DFT results

Task: estimate the HSE result for the (11-20) surface of MgSc2Se [R-3m] (7.2 Å film).
Answer: electronic density of states near the Fermi level (within about 0.2 eV) 0.506 states/eV per atom

Q: What does r²SCAN give for the (010) face of PtNi2 [Cmcm, No. 63] (11.0 Å film)?
A: The electronic density of states near the Fermi level (within about 0.2 eV) is 1.019 states/eV per atom and the largest local spin magnetic moment μ_spin is 0.959 μ_B.

Task: estimate the GAM result for the (010) face of HfZrSn [Pnma, No. 62] (9.6 Å film).
Answer: electronic density of states near the Fermi level (within about 0.2 eV) 1.240 states/eV per atom

Q: What does SOGGA give for the (010) face of Ba2Sr2Ca3 [P-1, No. 2] (17.0 Å film)?
A: The electronic density of states near the Fermi level (within about 0.2 eV) is 1.484 states/eV per atom.

Task: estimate the SOGGA result for Hf2CrSi2 [P4/mbm].
Answer: electronic density of states near the Fermi level (within about 0.2 eV) 0.494 states/eV per atom

Q: What does HSE give for SrCuO2 [Cmcm, No. 63]?
A: The electronic density of states near the Fermi level (within about 0.2 eV) is 0.127 states/eV per atom.

Task: estimate the GGA-PBEsol result for the (010) face of Y5S6 [C2/m, No. 12] (17.3 Å film).
Answer: electronic density of states near the Fermi level (within about 0.2 eV) 0.383 states/eV per atom

Q: What does WC give for ZrTiNbN3 [I4mm]?
A: The electronic density of states near the Fermi level (within about 0.2 eV) is 0.416 states/eV per atom.